Task: estimate the r²SCAN result for orthorhombic Sr4Pd3Au5Sn2Ge6 in Fmm2, no. 42.
Answer: near-Fermi-level density of states (DOS, window half-width ≈ 0.4 eV) 0.410 states/eV per atom